First-principles data

| compound | symmetry | functional | E_form [eV/atom] |
|---|---|---|---|
| Ni3InGa2 | P6/mmm | PBEsol | -0.36 |